Calculated properties

Q: What does PBEsol give for stannite-type Cu₂CdGeTe₄ (under 2 GPa pressure)?
A: The lowest optical phonon at the zone centre (negative if imaginary) is 36.23 cm⁻¹.

Task: estimate the BEEF-vdW result for tetragonal KAgTe [P4/nmm, #129].
Answer: lowest optical phonon at the zone centre (negative if imaginary) 22.85 cm⁻¹

Task: estimate the r2SCAN result for orthorhombic Mg₄Sc₄ZnAg [Cmmm, #65].
Answer: lowest optical phonon at the zone centre (negative if imaginary) 39.27 cm⁻¹

Q: What does MACE-MPA-0 (machine-learned potential) give for orthorhombic La₂MnCoSi₆ [Amm2, #38] (biaxially strained by -2.25% in the (001) plane)?
A: The lowest optical phonon at the zone centre (negative if imaginary) is 100.1 cm⁻¹.

Q: What does PBEsol give for hexagonal Sc₃Y₂GaN₆ [P6̄m2, #187]?
A: The lowest optical phonon at the zone centre (negative if imaginary) is -90.37 cm⁻¹.

Task: estimate the r2SCAN result for cubic Mg₄TeSe₃ [Pm3̄m, #221] (biaxially strained by -2% in the (111) plane).
Answer: lowest optical phonon at the zone centre (negative if imaginary) 63.17 cm⁻¹

Task: estimate the PBEsol result for Hf2Au3 [P4/nmm].
Answer: lowest optical phonon at the zone centre (negative if imaginary) 43.91 cm⁻¹

Q: What does r2SCAN give for KMg4SbBi2 [P4/mmm]?
A: The lowest optical phonon at the zone centre (negative if imaginary) is 42.84 cm⁻¹.

Q: What does MACE-MPA-0 (machine-learned potential) give for PtAu [R-3m]?
A: The lowest optical phonon at the zone centre (negative if imaginary) is 60.56 cm⁻¹.

Q: What does HSE06 give for MgHgSe2 [I-42d] (-2% uniaxial strain along [001])?
A: The lowest optical phonon at the zone centre (negative if imaginary) is 32.83 cm⁻¹.

Task: estimate the rVV10 result for CdI2-type SnSe₂ ([112̄0], [0001] shear strain component = +3.38%) (remark: doubtful: it relaxed to a cell whose proportions differ from the given one's by over 8%).
Answer: lowest optical phonon at the zone centre (negative if imaginary) 115.2 cm⁻¹

Experimentally, CdSe (hexagonal, point group 6mm, P63mc) has a thermal conductivity of 6.9 W/(m K) (single crystal, along c, 293 K). Experimentally, CdSe (wurtzite, P63mc) has a thermal conductivity of 0.09 W/(cm K), or 9 W/(m K) (300 K).
Task: estimate the r2SCAN result for CdSe [P42/mnm].
Answer: lowest optical phonon at the zone centre (negative if imaginary) 11.33 cm⁻¹, mean lattice thermal conductivity at 300 K 2.744 W/(m K), lattice thermal conductivity along the c axis at 300 K 3.229 W/(m K) and mean lattice thermal conductivity at 300 K with a single isotope of each element 2.774 W/(m K)